DFT results

We ran r2SCAN+rVV10 on Cs2RbBi2Ta3O12 (space group Cm, no. 8) and found that its net moment is 0.00 μB per atom. We ran DFT-r2SCAN on TiAlB4 (space group P6/mmm, no. 191) and found that its net moment is 0.00 μB per atom.